Within r2SCAN+SOC, a neutral vacant molybdenum site (site 4 of 5) in Mo5 Ta1 W1 in I4mm (35-atom cell, chemical potentials of the pure elements) (remark: doubtful: it includes the strain energy of another functional's geometry) is found to have a formation energy E<sub>f</sub> of 3.94 eV.
Within BEEF-vdW, a neutral vacant hafnium site (next to 4 C and 2 N) in C4 Hf5 N1 in C2/m (30-atom cell, chemical potentials of the pure elements) (remark: doubtful: it includes the strain energy of another functional's geometry) is found to have a formation energy E<sub>f</sub> of 7.23 eV.
A neutral N vacancy (site 2 of 8) in YInAl6N8 in Pm (32-atom cell, from the pure elements) was studied in optB86b-vdW (remark: doubtful: it includes the strain energy of another functional's geometry), where its formation energy E<sub>f</sub> equals 5.46 eV.
Neutral antisite palladium on the hafnium sublattice in Hf2 Pd9 Sn1 in P4/mmm (24-atom cell, chemical potentials of the pure elements) was studied in r2SCAN, where its formation energy E<sub>f</sub> equals 3.49 eV.